Compound	Space group	System	Theory	Result
ThCr2Si2-type BaRu2As2	I4/mmm	-	DFT (PBEsol)	density of states N(E) averaged over approximately E<sub>F</sub> ± 0.2 eV 0.361 states/eV per atom
Mo1 N1 Ta1	P4/nmm, tetragonal	-	DFT (r2SCAN)	density of states N(E) averaged over approximately E<sub>F</sub> ± 0.2 eV 0.265 states/eV per atom
Ag1 Ca1	Cmcm, orthorhombic	(100)-oriented surface, 6.1 Å slab	DFT (PBE)	density of states N(E) averaged over approximately E<sub>F</sub> ± 0.2 eV 0.679 states/eV per atom
β′-AgCd	-	-	DFT (PBEsol)	density of states N(E) averaged over approximately E<sub>F</sub> ± 0.2 eV 0.246 states/eV per atom; mean magnitude of the group velocity on the Fermi surface 15.60 10⁵ m/s
Al2 Rh1 Ru1	P4/mmm, tetragonal	(110)-oriented surface, 4.2 Å slab	DFT (PBE)	density of states N(E) averaged over approximately E<sub>F</sub> ± 0.2 eV 1.034 states/eV per atom
Zr<sub>2</sub>CSn MAX phase	-	(11-20)-oriented surface, 5.0 Å slab	DFT (PBEsol)	density of states N(E) averaged over approximately E<sub>F</sub> ± 0.2 eV 0.621 states/eV per atom
Al2 Si2 Sr1	P-3m1, trigonal	-	DFT (PBE)	density of states N(E) averaged over approximately E<sub>F</sub> ± 0.2 eV 0.136 states/eV per atom
anti-CdCl2-type Y<sub>2</sub>C	-	(11-20)-oriented surface, 7.1 Å slab	DFT (LDA)	density of states N(E) averaged over approximately E<sub>F</sub> ± 0.2 eV 0.929 states/eV per atom
Heusler MnNi<sub>2</sub>Al	-	(110)-oriented surface, 8.1 Å slab	DFT (PBEsol)	density of states N(E) averaged over approximately E<sub>F</sub> ± 0.2 eV 0.643 states/eV per atom; spin polarisation in the vicinity of the Fermi level -19.58 %; largest atomic spin magnetic moment 3.474 μ_B
Bi2 Th1	P4/nmm, tetragonal	(100)-oriented surface, 6.8 Å slab	DFT (r2SCAN)	density of states N(E) averaged over approximately E<sub>F</sub> ± 0.2 eV 0.848 states/eV per atom
hcp Lu	-	(0001)-oriented surface, 8.0 Å slab	r2SCAN+SOC	density of states N(E) averaged over approximately E<sub>F</sub> ± 0.2 eV 2.171 states/eV per atom
Co1 Cu2	Fm-3m, cubic	(110)-oriented surface, 3.9 Å slab	DFT (PBEsol)	density of states N(E) averaged over approximately E<sub>F</sub> ± 0.2 eV 1.578 states/eV per atom; spin polarisation in the vicinity of the Fermi level -82.70 %; largest atomic spin magnetic moment 1.793 μ_B